Calculated properties

When the etch step (*Si)Si(OH)3 + HF(g) → *SiH + SiF(OH)3(g) (HF breaking the last Si-Si back bond; once the site has reacted with 2 H2O) on Si(111):H with one H per top Si (1.15 nm² cell) is calculated with rev-vdW-DF2//r²SCAN+rVV10 (remark: not checked against measurements), the energy of adsorption before the reaction step (negative if bound) is -0.51 eV, the ΔE_rxn (separated reactants → separated products) is -1.68 eV, the final-state energy before desorption, relative to the separated reactants is -2.05 eV and the product desorption energy is 0.37 eV. We ran rev-vdW-DF2//r²SCAN+rVV10 on the reaction O-InMe2* + H → O-InMe(CH2)* + H2 (hydrogen abstraction by a radical; following O-H* + InMe3 → O-InMe2* + CH4; the grafted In is bonded to one O and one OH of the surface) on (101)-oriented alpha-cristobalite SiO2 with a silanol number of 4.9 OH/nm2 (all single silanols) (1.63 nm² cell) (remark: not checked against measurements; no other adsorption site was searched) and found that its energy change on reactant adsorption (adsorbed minus separated) is -0.01 eV. We ran HSE06-D3(BJ)//r²SCAN+rVV10 with a ωB97M-V cluster correction on the etch step (*GeH)(*Si)2SiH + HF(g) → (*GeH)(*Si)SiHF + *SiH (HF breaking the Si-Si back bond) on Si0.5Ge0.5(100)-(2×1), with one H on each dimer atom (at the Si that starts bonded to H at 1.49, Si at 2.35, Si at 2.36 and Ge at 2.46 Å, whose 2.36 Å bond breaks, 1.22 nm² cell) (remark: not checked against measurements; one random arrangement of the alloy) and found that its energy change on adsorption of the intact reactant (negative if bound) is -0.20 eV and its energy of the product state with respect to the non-interacting reactants is -0.65 eV. We ran RPBE//r²SCAN+rVV10 on the reaction H(g) + H* → H2(g) (abstraction by a radical) at a surface C atom at a step's edge on H-terminated 4H-SiC(0001) with bilayer steps (2.62 nm² cell) (remark: not checked against measurements) and found that its energy of adsorption before reaction, with negative values for bound states is 0.08 eV, its ΔE_rxn from the separated reactants to the separated products is -0.32 eV, its product-complex energy relative to the separated reactants (products adsorbed, not yet desorbed) is -0.29 eV and its desorption energy of the gaseous product is -0.04 eV.